{"formula": "non-crystalline SiO2-La2O3 (molar ratio 93.6:6.4)", "xc": "r²SCAN", "remark": "a learned potential made the glass", "computed energy gap including band tails [eV]": 4.65}
{"formula": "non-crystalline Si0.76Y0.16Ti0.08O1.47N0.3", "xc": "r²SCAN", "remark": "a learned potential made the glass", "formation energy E_f [eV/atom]": -2.687}
{"formula": "amorphous Hf63Zr23Ti9Al5 oxide", "xc": "r2SCAN with HSE06's shift", "remark": "a learned potential made the glass", "computed Tauc-plot optical bandgap [eV]": 4.56, "refractive index (633 nm)": 2.127}
{"formula": "a-Ta56Ni24Al20", "xc": "r²SCAN", "remark": "a learned potential made the glass", "density (d) [g/cm3]": 12.68, "mean coordination number": 12.4, "mean bond length [Å]": 2.830, "ΔEf [eV/atom]": -0.115}
{"formula": "non-crystalline Se42Ge31As22Sn5", "xc": "r²SCAN", "remark": "a learned potential made the glass", "static k value": 18.0}
{"formula": "non-crystalline Si0.7Ca0.24Ba0.06O0.41N0.86", "xc": "r²SCAN", "remark": "a learned potential made the glass", "static k value": 11.0}
{"formula": "non-crystalline Ta2O5-Al2O3 (molar ratio 95:5)", "xc": "r2SCAN+rVV10", "remark": "a learned potential made the glass", "density (d) [g/cm3]": 7.286, "elastic modulus [GPa]": 92.3, "average cation coordination number": 5.57, "mean bond length [Å]": 1.948, "ΔEf [eV/atom]": -3.03}
{"formula": "amorphous Co49Ni27Hf16Ta8", "xc": "r²SCAN", "remark": "a learned potential made the glass", "density (d) [g/cm3]": 11.31, "mean coordination number": 12.2, "mean bond length [Å]": 2.622, "ΔEf [eV/atom]": -0.101}
{"formula": "non-crystalline Nb2O5-PbO-SiO2-TeO2 (molar ratio 19:35.7:8.3:36.9)", "xc": "r²SCAN", "remark": "a learned potential made the glass", "static k value": 23.1}
{"formula": "amorphous In50Sn25W18Ga7 oxide", "xc": "r2SCAN with HSE06's shift", "remark": "a learned potential made the glass", "computed Tauc-plot optical bandgap [eV]": 3.10, "refractive index (633 nm)": 2.063}
{"formula": "non-crystalline Al2O3-B2O3-SiO2 (molar ratio 31.2:28.8:40)", "xc": "r²SCAN", "remark": "a learned potential made the glass", "static k value": 5.00}
{"formula": "amorphous Si79Ba21 oxynitride with 55% N", "xc": "r2SCAN+rVV10", "remark": "a learned potential made the glass", "density (d) [g/cm3]": 3.514, "elastic modulus [GPa]": 108, "average cation coordination number": 4.72, "mean bond length [Å]": 2.096, "ΔEf [eV/atom]": -1.97}
{"formula": "non-crystalline Si0.48Al0.34Ca0.18O0.99N0.44", "xc": "r2SCAN+rVV10", "remark": "a learned potential made the glass", "density (d) [g/cm3]": 2.909, "elastic modulus [GPa]": 131, "average cation coordination number": 4.54, "mean bond length [Å]": 1.923, "ΔEf [eV/atom]": -2.51}
{"formula": "non-crystalline Se49.5As39Ga11.5", "xc": "a learned potential", "mass per unit volume [g/cm3]": 4.463, "number of atoms per unit volume [atoms/nm³]": 35.21, "mean coordination number": 2.706}
{"formula": "non-crystalline HfO2-Ta2O5-Al2O3 (molar ratio 85.1:8:6.9)", "xc": "r²SCAN", "remark": "a learned potential made the glass", "static k value": 17.9}
{"formula": "non-crystalline HfO2-ZrO2-TeO2 (27 mol% TeO2 and 11 mol% ZrO2, balance HfO2)", "xc": "r2SCAN with HSE06's shift", "remark": "a learned potential made the glass", "computed Tauc-plot optical bandgap [eV]": 4.07, "refractive index (633 nm)": 2.101}
{"formula": "non-crystalline Si0.88Ba0.12O0.66N0.81", "xc": "r2SCAN with HSE06's shift", "remark": "a learned potential made the glass", "computed Tauc-plot optical bandgap [eV]": 4.73, "refractive index (633 nm)": 1.812}
{"formula": "non-crystalline Se51Ge36P7S6", "xc": "r2SCAN with HSE06's shift", "remark": "a learned potential made the glass", "refractive index (1550 nm)": 2.763}
{"formula": "amorphous As44Se43.7Te12.3", "xc": "a learned potential", "mass per unit volume [g/cm3]": 4.501, "number of atoms per unit volume [atoms/nm³]": 32.59, "mean coordination number": 2.46}
{"formula": "non-crystalline SiO2-MgO (molar ratio 74:26)", "xc": "HSE", "remark": "a learned potential made the glass", "computed energy gap including band tails [eV]": 5.47}
{"formula": "non-crystalline Sb55Te45", "xc": "r2SCAN+rVV10", "remark": "a learned potential made the glass", "density (d) [g/cm3]": 6.010, "elastic modulus [GPa]": 25.6, "mean coordination number": 2.78, "mean bond length [Å]": 2.914, "ΔEf [eV/atom]": 0.0382}
{"formula": "non-crystalline Te48Se42Ge10", "xc": "r2SCAN with HSE06's shift", "remark": "a learned potential made the glass", "refractive index (1550 nm)": 3.587}
{"formula": "amorphous Si61C20N19 at 2.588 g/cm³", "xc": "r²SCAN", "remark": "a learned potential made the glass", "static k value": 14.4}
{"formula": "non-crystalline HfO2-BaO (molar ratio 89:11)", "xc": "r²SCAN", "remark": "a learned potential made the glass", "static k value": 17.5}
{"formula": "non-crystalline Ta2O5-HfO2 (molar ratio 66.7:33.3)", "xc": "r²SCAN", "remark": "a learned potential made the glass", "static k value": 16.9}
{"formula": "amorphous Si63H37 at 2.088 g/cm³", "xc": "r²SCAN", "remark": "a learned potential made the glass", "static k value": 11.5}
{"formula": "non-crystalline SnO2-Al2O3-SiO2 (molar ratio 66.7:13:20.3)", "xc": "r²SCAN", "remark": "a learned potential made the glass", "static k value": 10.9}
{"formula": "non-crystalline Se80Si20", "xc": "HSE", "remark": "a learned potential made the glass", "computed band gap excluding tail states [eV]": 2.55}
{"formula": "amorphous Sb35Se52S13", "xc": "r²SCAN", "remark": "a learned potential made the glass", "static k value": 26.6}
{"formula": "non-crystalline Ta2O5-BaO-TiO2-GeO2 (molar ratio 35.1:25.7:23:16.2)", "xc": "r²SCAN", "remark": "a learned potential made the glass", "static k value": 16.9}
{"formula": "amorphous Ge36Sb27Te37", "xc": "r2SCAN with HSE06's shift", "remark": "a learned potential made the glass", "refractive index (1550 nm)": 5.202}
{"formula": "amorphous H40C26Si20N14 at 2.172 g/cm³", "xc": "r2SCAN with HSE06's shift", "remark": "a learned potential made the glass; this method failed a lab check: refractive index", "refractive index (633 nm)": 2.061}